First-principles data

## monoclinic HfO2 in P21/c, F on O's site next to La on Hf's site, charge -2, on the O site with 3 Hf at 2.04 to 2.14 Å
r²SCAN results
remark: such values missed their lab check
initial-state O 1s binding-energy shift from the perfect crystal (one atom 2.4 Å from the defect's centre): -0.53 eV
initial-state O 1s binding-energy shift from the perfect crystal (one atom 2.6 Å from the defect's centre): -0.57 eV
initial-state O 1s binding-energy shift from the perfect crystal (one atom 2.7 Å from the defect's centre): -0.49 eV
initial-state O 1s binding-energy shift from the perfect crystal (one atom 2.9 Å from the defect's centre, the lower in value of 2 sorts there): -0.57 eV
initial-state O 1s binding-energy shift from the perfect crystal (one atom 2.9 Å from the defect's centre, the higher in value of 2 sorts there): -0.09 eV
initial-state O 1s binding-energy shift from the perfect crystal (one atom 3.0 Å from the defect's centre): -0.53 eV

## monoclinic ZrO₂ in P2₁/c, complex of a substitutional niobium impurity at the zirconium site and a substitutional carbon impurity at the oxygen site, charge state -1, at the O site coordinated by 4 Zr at 2.15–2.27 Å
r²SCAN results
remark: such values missed their lab check
initial-state O 1s binding-energy shift from the perfect crystal (one atom 4.7 Å from the defect's centre): -0.27 eV
initial-state O 1s binding-energy shift from the perfect crystal (one atom 5.1 Å from the defect's centre): -0.27 eV

## β-Ga₂O₃ in C2/m, complex of an oxygen-site vacancy and a substitutional calcium impurity at the gallium site, charge -1, O position with CN 3 and d(O–Ga) = 1.84–1.94 Å, plus Ga position with CN 6 and d(Ga–O) = 1.94–2.07 Å
r²SCAN results
remark: such values missed their lab check
initial-state O 1s binding-energy shift from the perfect crystal (mean over 2 atoms 2.5 Å from the defect's centre, the lower in value of 2 sorts there): -1.04 eV
initial-state O 1s binding-energy shift from the perfect crystal (mean over 2 atoms 2.5 Å from the defect's centre, the higher in value of 2 sorts there): -0.79 eV
initial-state O 1s binding-energy shift from the perfect crystal (one atom 2.8 Å from the defect's centre): -0.01 eV
initial-state O 1s binding-energy shift from the perfect crystal (one atom 2.9 Å from the defect's centre): -0.04 eV
initial-state O 1s binding-energy shift from the perfect crystal (mean over 2 atoms 3.0 Å from the defect's centre): -0.34 eV
initial-state O 1s binding-energy shift from the perfect crystal (one atom 3.2 Å from the defect's centre): -0.82 eV

## wurtzite BeO in P63mc, B on Be's site next to B on Be's site, charge -2
r²SCAN results
remark: such values missed their lab check
initial-state O 1s binding-energy shift from the perfect crystal (one atom 3.1 Å from the defect's centre): -2.83 eV
initial-state O 1s binding-energy shift from the perfect crystal (one atom 4.3 Å from the defect's centre): -2.56 eV

## rutile GeO₂, complex of interstitial hydrogen and a substitutional gallium impurity at the germanium site, net charge 0 e
r²SCAN results
remark: such values missed their lab check
initial-state O 1s binding-energy shift from the perfect crystal (one atom 3.4 Å from the defect's centre): 0.06 eV
initial-state Ge 2p binding-energy shift from the perfect crystal (one atom 3.7 Å from the defect's centre): -0.23 eV
initial-state O 1s binding-energy shift from the perfect crystal (one atom 4.6 Å from the defect's centre): 0.27 eV

## ordered Hf₀.₅Zr₀.₅O₂ in Pc, complex of an oxygen-site vacancy and a substitutional tantalum impurity at the hafnium site, ferroelectric orthorhombic phase with alternating (001) planes of Hf and Zr, q = +1, at the O site neighboring 2 Hf at 2.13–2.25 Å and 2 Zr at 2.13–2.26 Å
r²SCAN results
remark: such values missed their lab check
initial-state O 1s binding-energy shift from the perfect crystal (one atom 3.0 Å from the defect's centre): 0.17 eV
initial-state O 1s binding-energy shift from the perfect crystal (one atom 3.1 Å from the defect's centre): 0.12 eV
initial-state O 1s binding-energy shift from the perfect crystal (one atom 3.2 Å from the defect's centre, the lower in value of 2 sorts there): 0.21 eV
initial-state O 1s binding-energy shift from the perfect crystal (one atom 3.2 Å from the defect's centre, the higher in value of 2 sorts there): 0.32 eV
initial-state O 1s binding-energy shift from the perfect crystal (one atom 3.5 Å from the defect's centre): 0.31 eV
initial-state O 1s binding-energy shift from the perfect crystal (one atom 4.3 Å from the defect's centre): 0.09 eV

## HfSiO₄ in I4₁/amd, complex of a substitutional yttrium impurity at the hafnium site and a substitutional phosphorus impurity at the silicon site, net charge -2 e
r²SCAN results
remark: such values missed their lab check
initial-state O 1s binding-energy shift from the perfect crystal (mean over 2 atoms 3.0 Å from the defect's centre, the higher in value of 2 sorts there): -0.68 eV
initial-state Si 2p binding-energy shift from the perfect crystal (one atom 3.1 Å from the defect's centre): -0.52 eV
initial-state O 1s binding-energy shift from the perfect crystal (one atom 3.1 Å from the defect's centre): -0.92 eV
initial-state O 1s binding-energy shift from the perfect crystal (one atom 3.6 Å from the defect's centre): -0.92 eV
initial-state O 1s binding-energy shift from the perfect crystal (one atom 3.9 Å from the defect's centre): -0.75 eV
initial-state O 1s binding-energy shift from the perfect crystal (one atom 4.4 Å from the defect's centre): -0.88 eV

## C-type Sc₂O₃, complex of an oxygen-site vacancy and a substitutional zirconium impurity at the scandium site, charge state +1, at the Sc site coordinated by 6 O at 2.08–2.16 Å
r²SCAN results
remark: such values missed their lab check
initial-state O 1s binding-energy shift from the perfect crystal (one atom 3.2 Å from the defect's centre): 0.28 eV
initial-state O 1s binding-energy shift from the perfect crystal (one atom 3.3 Å from the defect's centre): 0.30 eV
initial-state O 1s binding-energy shift from the perfect crystal (one atom 3.5 Å from the defect's centre): 0.23 eV
initial-state O 1s binding-energy shift from the perfect crystal (one atom 4.1 Å from the defect's centre): 0.24 eV
initial-state O 1s binding-energy shift from the perfect crystal (one atom 4.2 Å from the defect's centre): 0.19 eV